Calculated properties

We ran r2SCAN meta-GGA on an In atom (with a share of the trapped electrons; neighbours O at 2.14, 2.21, 2.24 and 2.36 Å; nearest metal Ga at 2.80 Å; 1.82 Å from the defect) at an O vacancy (charge 0; the missing O was bonded to 1 In, 1 Ga and 1 Zn; nearest metals Ga at 1.6 Å, In at 1.8 Å, Zn at 1.9 Å, Zn at 3.1 Å and Zn at 3.1 Å) in amorphous InGaZnO4 with a low mass density of 5.53 g cm⁻³ (remark: not checked against measurements; a learned potential made the glass; includes a lasting rearrangement of the glass; with the core hole its sign may differ) and found that its initial-state In 1s binding-energy shift (relative to its element's mean in the defect-free film) is 0.20 eV and its initial-state In 1s binding-energy shift (relative to the same atom without the defect) is 0.04 eV.